{"compound": "Rh2Si", "space_group": "Pnma", "system": "Si_i", "method": "r2SCAN + transition-state theory with r2SCAN vibrations", "remark": "this method missed its lab check on diffusion in compounds", "log10 of the defect diffusion coefficient along the c axis in cm²/s at 300 °C": -11.1}
{"compound": "gas-phase reaction CuEt → Cu + Et", "method": "a collision-limit estimate on ωB97M-V//PBE0-D3(BJ)", "remark": "not checked against measurements", "log10(k∞,max/s⁻¹) at 200 °C": -7.1, "log10(k∞,max/s⁻¹) at 300 °C": -2.9, "log10(k∞,max/s⁻¹) at 400 °C": 0.0}
{"compound": "α-Al2O3", "space_group": "R-3c", "system": "Os on Al's site, net spin 3 μB at charge +2 and 2 μB at charge +1", "method": "DFT (r2SCAN)", "generalized coordinate change ΔQ, charge states +2/+1 [amu^½ Å]": 0.94, "maximum ionic displacement between the +2 and +1 charge states [Å]": 0.08}
{"compound": "clean TiN(100)", "system": "2,2,6,6-tetramethyl-3,5-heptanedione (enol) adsorbed, 1.78 nm² periodic slab, gas held at 10 Pa", "method": "transition-state theory on r2SCAN+rVV10", "remark": "not checked against measurements", "lg θeq for molecular adsorption at 250 °C, with no reactions considered": 0.0}
{"compound": "monoclinic HfO2", "space_group": "P21/c", "system": "Sr on Hf's site, net spin 1 μB at charge -1 and 0 μB at charge -2", "method": "hybrid DFT (HSE06)", "remark": "one charge is never the lowest (negative U)", "(-/2-) CTL above the VBM [eV]": 1.11, "(-/2-) CTL below the CBM [eV]": 4.61}
{"compound": "amorphous In-Ga-Zn-O (In:Ga:Zn = 4:2:3)", "system": "Zn atom (neighbours O at 1.88, 1.90 and 1.98 Å; H at 1.75 Å; nearest metal Ga at 2.98 Å; 1.75 Å from the defect) at an O vacancy holding one H (charge 0; as H on metal; the missing O was bonded to 2 In and 1 Zn; nearest metals In at 1.8 Å, Zn at 2.0 Å, In at 2.2 Å, In at 3.5 Å and Ga at 3.5 Å)", "method": "HSE06 on r2SCAN geometries", "remark": "a learned potential made the glass; it may ionize in a larger cell; this form is never the stable one in HSE06", "atomic s spin population ρs in the PAW sphere [electrons]": 0.006, "atomic p spin population (PAW sphere) [electrons]": 0.025, "d-projected spin population within the atomic PAW sphere [electrons]": 0.016}
{"compound": "diffusion of the Si vacancy along the (103)[010] symmetric tilt grain boundary in C11b MoSi2", "method": "RPBE", "remark": "not checked against measurements", "defect segregation energy, E_seg, from the MoSi2 bulk to the boundary (negative for attraction) [eV]": -1.78}
{"compound": "gaseous Al(iBu)", "system": "name: isobutylaluminium", "method": "PBE0-D3(BJ)//ωB97X-D3(BJ)", "IP_vert [eV]": 7.20, "adiabatic ionization energy [eV]": 7.02}